According to r2SCAN meta-GGA, OsNbO4 [C2/m] has an average volume per atom of 11.2 Å³/atom.